Calculated properties

We ran r2SCAN on HSE06 geometries on B on Al's site next to Ca on Al's site in wurtzite AlN (P63mc) (charge +1, spin 1, about C1 symmetry, nucleus: N with 3 Al at 1.88 to 1.95 Å and 1 Ca at 2.92 Å, with the most spin) and found that its ¹⁴N nuclear quadrupole coupling constant is 5.22 MHz and its N↑ − N↓ in the atom's Voronoi cell is 0.793 electrons.